{"formula": "a free-standing (100) film of 8 cation layers cut from rock salt (Fm-3m) GaN", "case": "2×2 cell, with 3 H2O taken up on each face per 36 Å² cell", "xc": "LDA on r²SCAN+rVV10 geometries", "remark": "not checked against measurements; it may have no barrier to the lower form; only metastable", "energy with respect to bulk wurtzite (P63mc) and gas-phase H2O at 0 K [meV per cation]": 673.4}